Computed values

Within RPBE//r²SCAN+rVV10, the reaction NH3(g) → N(surface) + 3/2 H2(g) on molybdenum (100) surface, bare before adsorption, with 7.6 × 10¹⁴ N atoms/cm² adsorbed (surface area of 0.79 nm² per cell) (remark: r2SCAN+rVV10 missed its lab check; r2SCAN+rVV10's magnetism here may be an artefact) is found to have a mean reaction energy between zero coverage and this coverage of -0.82 eV.